r²SCAN on HSE06 geometries predicts that a pair made of a substitutional aluminum impurity at the indium site and a substitutional molybdenum impurity at the indium site in c-In₂O₃ (charge +1, spin 1, on the In site with 6 O at a mean 2.18 Å and the In site with 6 O at a mean 2.19 Å, about C1 symmetry, nucleus: In with 6 O at 2.12 to 2.26 Å, 3.3 Å from the atom with the most spin) has a quadrupole coupling eQVzz/h of ¹¹⁵In of 137 MHz and a net spin on the atom (in its Voronoi cell) of 0.011 electrons.